Calculated properties

According to r²SCAN, Ni3InGa2 [P6/mmm, No. 191] has a density ρ of 8.06 g/cm3, an energy relative to competing phases of -1 meV/atom, a cohesive energy E_c of 4.02 eV per atom and a DOS at the Fermi level of 0.45 per eV per atom. According to r²SCAN, ScVC2 [Pnma, No. 62] has a density ρ of 4.57 g/cm3, an energy relative to competing phases of 94 meV/atom, a cohesive energy E_c of 6.54 eV per atom and a DOS at the Fermi level of 0.30 per eV per atom. According to r2SCAN+U, GaCrF6 [P312, No. 149] has a density ρ of 4.48 g/cm3. According to r²SCAN, Nd4Cd15S21 [P31m, No. 157] has a density ρ of 4.64 g/cm3 and an energy relative to competing phases of 44 meV/atom.